Relaxed structures from a DFT study of B on Al's site at the As core of the 30° Shockley partial in AlAs (F-43m)

They can include metastable forms and reference structures, such as a clean host or a free molecule. Learned potentials proposed many of the starting structures, and made any amorphous part.

The defect in the dipole's cell (Al287As288B), relaxed in r2SCAN:
576
Lattice="21.4726 -19.6914 0.9582 20.3661 19.6914 -0.876 0 0 16.0645" pbc="T T T"
As 12.511 9.398 -0.375
Al 14.844 10.218 -0.26
Al 28.834 10.311 -0.315
As 17.213 6.127 -0.207
As 24.206 6.157 -0.167
Al 19.535 6.948 -0.17
Al 26.512 6.999 -0.214
As 19.518 9.408 -0.188
As 26.515 9.46 -0.228
Al 21.84 10.23 -0.178
As 14.872 12.691 -0.241
Al 17.209 13.504 -0.162
Al 24.179 13.508 -0.171
As 21.955 2.866 -0.085
Al 24.254 3.699 -0.099
As 21.856 12.687 -0.146
As 17.259 15.969 -0.081
As 24.185 15.963 -0.093
Al 15.197 0.366 0.015
Al 22.093 0.409 0.039
Al 19.595 16.803 -0.049
Al 12.963 -2.992 0.261
Al 26.886 -2.88 0.25
As 29.335 -6.969 0.394
As 31.688 -3.622 0.406
B 10.753 -6.259 0.478
Al 31.664 -6.118 0.488
As 10.755 -4.144 0.468
As 8.685 -6.922 0.575
Al 6.131 -2.891 0.733
Al 34.042 -2.826 0.813
As 6.186 -0.433 0.944
Al 3.938 0.425 0.981
As 41.204 -0.422 1.05
Al 38.925 0.422 1.101
As 34.177 -0.364 1.166
As 4.239 2.875 1.213
Al 6.623 3.623 1.3
As 6.66 6.104 1.386
Al 34.537 3.779 1.479
As 34.582 6.22 1.522
As 32.231 3.033 1.65
Al 9.004 6.901 1.551
Al 11.344 10.24 1.611
As 11.439 2.777 1.657
As 13.705 6.117 1.705
Al 29.943 7.032 1.674
As 29.94 9.464 1.682
As 9.628 -0.707 1.77
Al 13.755 3.647 1.777
As 20.715 6.14 1.845
As 27.659 6.159 1.786
Al 16.032 6.941 1.786
Al 23.029 6.963 1.84
As 16.022 9.408 1.759
As 23.01 9.418 1.823
Al 18.35 10.225 1.817
Al 25.327 10.244 1.783
As 18.37 12.688 1.846
As 25.373 12.691 1.796
As 18.466 2.863 1.89
As 25.413 2.864 1.915
Al 20.775 3.683 1.91
Al 27.702 3.705 1.863
Al 20.698 13.509 1.867
As 20.73 15.968 1.947
Al 23.054 16.805 1.932
As 30.072 -0.435 1.982
Al 11.807 0.344 2.004
Al 18.63 0.409 2.039
As 16.346 -0.421 2.057
As 23.249 -0.423 2.068
Al 25.539 0.409 2.053
As 18.741 -16.811 2.196
Al 21.066 -15.98 2.165
As 21.135 -13.521 2.245
As 11.773 -6.945 2.233
As 21.076 -3.692 2.19
Al 16.443 -2.873 2.191
Al 23.388 -2.879 2.197
Al 16.529 -12.672 2.307
Al 23.465 -12.707 2.259
As 16.528 -10.224 2.337
As 23.485 -10.246 2.285
Al 18.843 -9.414 2.287
Al 25.817 -9.446 2.336
As 18.813 -6.96 2.273
As 25.804 -6.98 2.305
Al 14.126 -6.16 2.29
Al 21.13 -6.149 2.257
As 14.155 -3.715 2.273
As 28.088 -3.702 2.289
Al 30.404 -2.851 2.334
Al 32.199 0.681 2.303
Al 11.875 -9.396 2.404
Al 28.131 -6.167 2.377
Al 9.61 -3.104 2.397
As 30.494 -10.3 2.47
As 32.838 -6.962 2.522
Al 7.344 -6.184 2.579
Al 35.181 -6.17 2.717
As 7.266 -3.749 2.698
As 35.236 -3.699 2.797
Al 37.593 -2.887 2.897
Al 7.577 0.292 2.909
As 2.774 -0.423 2.953
Al 0.509 0.425 3.003
As 37.795 -0.427 3.098
Al 35.508 0.393 3.168
As 7.842 2.758 3.293
As 35.659 2.868 3.432
Al 33.416 7.071 3.531
Al 10.204 3.556 3.613
As 10.185 6.054 3.584
As 12.515 9.405 3.64
Al 31.135 3.853 3.692
As 31.103 6.28 3.673
Al 12.509 6.92 3.69
Al 28.779 10.265 3.705
As 14.962 2.857 3.824
As 17.22 6.14 3.809
Al 19.541 6.955 3.845
Al 26.495 6.976 3.798
As 19.524 9.416 3.827
As 26.474 9.424 3.788
Al 14.849 10.221 3.756
Al 21.846 10.236 3.834
As 14.875 12.693 3.775
Al 24.2 13.517 3.822
As 21.945 2.859 3.933
As 28.889 2.873 3.85
Al 17.277 3.679 3.878
Al 24.246 3.686 3.915
As 24.191 6.142 3.85
As 21.871 12.694 3.858
Al 17.212 13.506 3.857
As 17.264 15.971 3.944
As 24.203 15.97 3.908
Al 15.156 0.402 4.036
Al 28.992 0.4 4.025
Al 19.602 16.805 3.974
As 12.883 -0.437 4.087
As 19.781 -0.415 4.072
As 26.701 -0.422 4.081
Al 22.08 0.404 4.063
As 22.211 -16.807 4.161
Al 17.6 -15.978 4.22
Al 24.556 -15.988 4.181
As 17.592 -3.685 4.216
As 24.573 -3.7 4.224
Al 19.898 -2.871 4.186
As 17.666 -13.519 4.297
As 24.624 -13.525 4.265
Al 19.987 -12.698 4.263
Al 26.972 -12.74 4.338
As 19.998 -10.239 4.292
Al 15.358 -9.395 4.346
Al 22.321 -9.427 4.291
As 15.293 -6.95 4.316
As 22.301 -6.968 4.272
Al 24.625 -6.161 4.299
Al 17.618 -6.139 4.265
Al 12.979 -2.89 4.264
Al 26.888 -2.876 4.264
As 26.996 -10.264 4.352
As 13.034 -10.17 4.424
As 29.341 -6.964 4.405
Al 10.73 -6.198 4.39
As 31.701 -3.598 4.396
Al 29.331 -9.45 4.455
Al 31.669 -6.1 4.495
As 10.718 -3.775 4.455
As 8.418 -6.991 4.608
Al 6.151 -2.873 4.74
Al 34.081 -2.864 4.807
As 6.232 -0.416 4.868
Al 3.969 0.419 4.946
Al 32.284 0.682 4.904
As 41.223 -0.422 5.094
Al 38.941 0.42 5.136
As 34.418 -0.443 5.208
As 4.251 2.872 5.215
Al 6.639 3.616 5.291
As 6.667 6.101 5.385
Al 34.567 3.802 5.451
As 34.585 6.245 5.512
Al 9.008 6.904 5.561
Al 11.346 10.244 5.625
As 9.457 -0.553 5.734
As 11.438 2.804 5.686
As 32.288 3.014 5.663
As 13.708 6.13 5.724
Al 29.943 7.048 5.694
As 29.938 9.483 5.707
Al 13.749 3.661 5.8
Al 27.708 3.706 5.836
As 27.661 6.161 5.8
Al 16.035 6.948 5.803
As 16.027 9.414 5.776
As 23 9.415 5.842
Al 18.356 10.229 5.832
Al 25.313 10.24 5.804
As 25.316 12.689 5.832
As 18.458 2.864 5.91
As 25.418 2.864 5.928
Al 20.769 3.681 5.928
As 20.709 6.138 5.863
Al 23.022 6.96 5.856
As 18.382 12.692 5.861
Al 20.713 13.514 5.879
Al 23.084 16.81 5.945
As 30.302 -0.357 6.03
As 20.754 15.974 5.964
As 16.293 -0.408 6.085
As 23.253 -0.422 6.087
Al 11.636 0.353 6.057
Al 18.594 0.409 6.06
Al 25.546 0.409 6.069
As 18.746 -16.809 6.208
Al 21.072 -15.981 6.181
As 21.074 -3.69 6.205
Al 16.415 -2.862 6.215
Al 23.388 -2.879 6.212
As 21.139 -13.52 6.262
Al 16.534 -12.659 6.314
Al 23.47 -12.705 6.275
As 16.523 -10.211 6.344
As 23.491 -10.241 6.302
Al 18.839 -9.406 6.3
Al 25.823 -9.437 6.346
As 18.797 -6.952 6.277
As 25.816 -6.968 6.319
Al 14.16 -6.134 6.349
Al 21.119 -6.147 6.267
As 14.118 -3.684 6.297
As 28.123 -3.677 6.295
Al 30.444 -2.807 6.329
Al 28.147 -6.15 6.387
Al 9.543 -2.853 6.437
As 30.497 -10.298 6.483
Al 11.882 -9.385 6.467
As 32.839 -6.958 6.533
As 11.852 -6.944 6.456
Al 7.259 -6.172 6.634
Al 35.187 -6.183 6.739
As 7.266 -3.739 6.708
As 35.24 -3.715 6.821
Al 37.593 -2.888 6.92
Al 7.547 0.367 6.874
As 2.856 -0.418 6.971
Al 0.569 0.418 7.029
As 37.803 -0.425 7.145
Al 35.547 0.467 7.181
As 7.811 2.815 7.321
As 35.677 2.92 7.436
Al 33.429 7.047 7.542
Al 10.184 3.578 7.624
As 10.181 6.071 7.604
Al 31.111 3.806 7.65
As 31.117 6.238 7.677
Al 12.509 6.926 7.709
As 12.517 9.41 7.657
Al 28.776 10.279 7.727
As 14.948 2.858 7.845
As 17.214 6.138 7.828
Al 26.493 6.978 7.809
As 19.52 9.415 7.846
As 26.473 9.429 7.804
Al 14.852 10.221 7.777
As 14.884 12.692 7.798
As 21.946 2.86 7.947
As 28.863 2.898 7.86
Al 17.266 3.676 7.899
Al 24.246 3.689 7.923
As 24.189 6.144 7.866
Al 19.535 6.954 7.863
Al 21.841 10.236 7.853
As 21.857 12.695 7.886
Al 17.223 13.505 7.875
Al 24.178 13.523 7.859
As 24.217 15.979 7.936
Al 29.044 0.455 7.977
As 17.274 15.97 7.961
Al 19.616 16.802 7.989
As 12.781 -0.418 8.135
As 19.778 -0.414 8.077
As 26.761 -0.417 8.081
Al 15.082 0.403 8.071
Al 22.077 0.405 8.072
As 22.225 -16.81 8.174
Al 17.629 -15.961 8.235
Al 24.57 -15.993 8.187
As 17.589 -3.685 8.225
As 24.588 -3.693 8.236
Al 19.894 -2.869 8.198
As 17.67 -13.504 8.31
As 24.631 -13.529 8.278
Al 19.993 -12.69 8.277
Al 26.976 -12.736 8.34
As 19.999 -10.231 8.305
Al 22.323 -9.422 8.305
As 22.298 -6.961 8.284
Al 24.627 -6.157 8.31
Al 17.638 -6.138 8.292
Al 12.934 -2.863 8.301
Al 26.909 -2.876 8.267
As 26.997 -10.261 8.362
Al 15.362 -9.397 8.363
As 15.325 -6.95 8.355
As 29.34 -6.964 8.419
As 31.687 -3.613 8.409
As 13.046 -10.203 8.457
Al 29.332 -9.451 8.468
Al 10.693 -6.097 8.507
Al 31.668 -6.115 8.511
As 10.632 -3.642 8.51
As 8.405 -6.973 8.632
Al 6.176 -2.878 8.755
Al 34.05 -2.9 8.812
As 6.359 -0.421 8.895
Al 4.065 0.412 8.979
As 34.32 -0.425 9.136
As 41.247 -0.424 9.109
Al 38.966 0.424 9.157
As 4.254 2.874 9.234
Al 6.616 3.669 9.306
As 6.66 6.139 9.403
Al 34.598 3.811 9.47
As 34.58 6.248 9.541
Al 32.255 0.677 9.558
Al 9.008 6.914 9.582
Al 11.347 10.243 9.644
As 11.405 2.789 9.7
As 32.276 3.054 9.676
As 13.699 6.118 9.744
Al 29.949 7.028 9.697
As 29.94 9.466 9.714
Al 13.728 3.644 9.82
As 27.659 6.166 9.813
Al 16.027 6.941 9.823
As 16.024 9.409 9.797
Al 25.312 10.242 9.821
As 18.456 2.862 9.924
As 25.412 2.863 9.939
Al 20.766 3.68 9.941
Al 27.691 3.717 9.86
As 20.707 6.138 9.878
Al 23.019 6.961 9.871
As 22.999 9.416 9.859
Al 18.353 10.227 9.852
As 18.381 12.691 9.886
As 25.318 12.692 9.857
Al 20.714 13.512 9.91
As 20.754 15.973 9.986
Al 23.085 16.811 9.967
As 16.297 -0.416 10.078
As 23.271 -0.422 10.086
As 30.193 -0.406 10.084
Al 18.593 0.406 10.061
Al 25.568 0.41 10.066
As 18.758 -16.806 10.227
Al 21.087 -15.981 10.196
As 21.08 -3.69 10.214
Al 16.409 -2.869 10.223
Al 23.395 -2.879 10.223
Al 11.592 0.348 10.168
As 21.144 -13.52 10.275
Al 16.537 -12.66 10.332
Al 23.475 -12.706 10.288
As 23.492 -10.242 10.314
Al 18.841 -9.407 10.317
As 18.8 -6.954 10.307
As 25.815 -6.971 10.332
Al 21.123 -6.147 10.287
As 14.113 -3.697 10.302
As 28.115 -3.684 10.316
As 16.522 -10.213 10.364
Al 25.825 -9.441 10.361
Al 28.145 -6.16 10.404
Al 14.158 -6.144 10.376
Al 30.448 -2.875 10.37
As 30.497 -10.29 10.502
Al 11.881 -9.391 10.48
As 11.848 -6.948 10.523
As 32.839 -6.958 10.552
Al 9.56 -2.845 10.631
Al 7.26 -6.165 10.663
As 7.272 -3.729 10.745
Al 35.184 -6.177 10.753
As 35.229 -3.698 10.834
Al 37.59 -2.892 10.93
As 2.874 -0.414 10.979
Al 0.58 0.417 11.042
Al 7.494 0.397 10.964
As 37.756 -0.423 11.134
Al 35.495 0.473 11.184
As 9.651 -0.527 11.28
As 7.769 2.849 11.328
As 35.671 2.914 11.457
Al 10.155 3.561 11.64
As 10.174 6.06 11.624
Al 33.425 7.061 11.575
Al 31.083 3.812 11.709
As 31.116 6.239 11.696
Al 12.501 6.916 11.727
As 12.513 9.403 11.676
Al 28.777 10.258 11.738
As 17.214 6.134 11.845
Al 26.489 6.976 11.825
As 26.471 9.423 11.819
Al 14.845 10.222 11.793
As 14.872 12.698 11.815
As 14.952 2.841 11.859
As 28.842 2.901 11.883
Al 17.266 3.673 11.914
Al 24.24 3.688 11.938
As 24.187 6.142 11.879
Al 19.536 6.952 11.881
As 19.522 9.412 11.863
Al 21.845 10.234 11.874
As 21.873 12.692 11.912
Al 17.211 13.507 11.89
Al 24.202 13.517 11.896
As 21.943 2.858 11.958
As 17.26 15.974 11.977
As 24.207 15.973 11.961
Al 19.603 16.805 12.003
As 19.787 -0.42 12.074
As 26.729 -0.424 12.104
Al 15.168 0.387 12.103
Al 22.081 0.402 12.07
Al 28.993 0.464 12.064
As 22.225 -16.811 12.196
Al 24.568 -15.994 12.208
As 17.593 -3.694 12.23
Al 19.899 -2.875 12.207
As 12.898 -0.448 12.169
Al 17.633 -15.966 12.251
As 17.671 -13.51 12.324
As 24.629 -13.529 12.295
Al 19.995 -12.695 12.291
As 20.002 -10.236 12.319
Al 22.326 -9.426 12.32
As 22.306 -6.965 12.298
Al 24.632 -6.161 12.327
Al 17.619 -6.146 12.318
As 24.583 -3.697 12.252
Al 12.975 -2.894 12.334
Al 26.903 -2.883 12.294
Al 26.971 -12.731 12.366
As 26.993 -10.257 12.384
Al 15.357 -9.402 12.383
As 15.294 -6.959 12.397
As 29.335 -6.966 12.439
As 31.683 -3.625 12.447
As 13.032 -10.181 12.491
Al 29.329 -9.452 12.488
Al 31.666 -6.128 12.534
As 8.41 -6.997 12.646
Al 10.725 -6.2 12.624
As 10.707 -3.779 12.577
Al 6.157 -2.877 12.775
Al 34.045 -2.893 12.841
As 6.278 -0.418 12.95
Al 4.006 0.417 13.028
As 41.21 -0.418 13.105
As 34.287 -0.414 13.161
Al 38.917 0.424 13.168
As 4.24 2.876 13.262
Al 6.605 3.663 13.334
As 6.655 6.133 13.431
Al 34.591 3.793 13.503
As 34.585 6.226 13.551
Al 9.003 6.909 13.599
Al 32.237 0.676 13.703
As 11.384 2.736 13.712
As 32.263 3.054 13.713
Al 29.944 7.022 13.722
As 29.94 9.453 13.726
Al 11.344 10.24 13.661
Al 13.719 3.609 13.832
As 13.689 6.09 13.758
As 27.652 6.168 13.829
Al 16.018 6.927 13.837
As 16.017 9.398 13.81
Al 25.321 10.235 13.844
As 18.467 2.86 13.937
Al 27.675 3.722 13.895
As 20.714 6.138 13.895
Al 23.026 6.96 13.89
As 23.006 9.414 13.877
Al 18.347 10.219 13.866
As 18.371 12.684 13.895
As 25.362 12.681 13.895
Al 20.701 13.508 13.919
As 25.398 2.863 13.954
Al 20.775 3.682 13.958
As 20.739 15.969 13.997
Al 23.064 16.808 13.983
As 16.374 -0.433 14.097
As 23.241 -0.426 14.097
As 30.162 -0.419 14.111
Al 11.597 0.284 14.143
Al 18.647 0.407 14.081
Al 25.527 0.41 14.085
As 18.744 -16.809 14.248
Al 21.076 -15.983 14.214
As 21.077 -3.693 14.228
Al 16.445 -2.885 14.243
Al 23.388 -2.881 14.239
As 21.138 -13.523 14.293
Al 16.539 -12.67 14.349
Al 23.47 -12.709 14.305
As 23.489 -10.245 14.333
Al 18.844 -9.414 14.331
As 18.815 -6.961 14.311
Al 21.131 -6.149 14.298
As 14.158 -3.731 14.318
As 28.105 -3.689 14.341
As 16.528 -10.224 14.374
Al 25.821 -9.444 14.384
As 25.811 -6.975 14.354
Al 14.114 -6.17 14.436
Al 28.14 -6.163 14.427
Al 30.438 -2.883 14.408
As 30.494 -10.294 14.52
Al 11.874 -9.398 14.544
As 32.836 -6.962 14.573
As 11.765 -6.952 14.742
Al 7.326 -6.199 14.707
Al 9.572 -3.103 14.664
Al 35.175 -6.165 14.773
As 7.232 -3.768 14.76
As 35.213 -3.685 14.866
Al 37.575 -2.885 14.948
As 2.814 -0.419 15.002
Al 0.536 0.421 15.048
Al 7.367 0.367 15.032
As 37.716 -0.416 15.153
As 9.552 -0.697 15.263
Al 35.437 0.462 15.276
As 7.783 2.807 15.347
As 35.652 2.912 15.496
As 10.173 6.051 15.637
Al 33.431 7.008 15.593
Al 10.172 3.553 15.657
As 31.105 6.237 15.712
Al 12.502 6.912 15.739
Al 31.073 3.809 15.757
As 14.955 2.822 15.868
As 28.829 2.892 15.894
Al 17.27 3.664 15.924
As 12.947 -0.52 16.1
As 19.802 -0.415 16.111
As 26.678 -0.426 16.106
Al 28.94 0.449 16.072
As 22.214 -16.81 16.214
Al 24.557 -15.989 16.231
Al 19.912 -2.871 16.229
Al 17.611 -15.97 16.274
As 17.664 -13.513 16.346
As 24.624 -13.527 16.315
Al 19.988 -12.697 16.309
As 19.998 -10.238 16.338
Al 22.321 -9.428 16.338
As 22.299 -6.968 16.317
Al 24.623 -6.163 16.347
Al 17.658 -6.147 16.323
As 17.612 -3.695 16.258
As 24.57 -3.701 16.27
Al 26.969 -12.74 16.394
As 26.993 -10.265 16.405
Al 15.371 -9.42 16.398
As 15.354 -6.975 16.387
As 13.065 -10.251 16.49
Al 29.328 -9.454 16.506
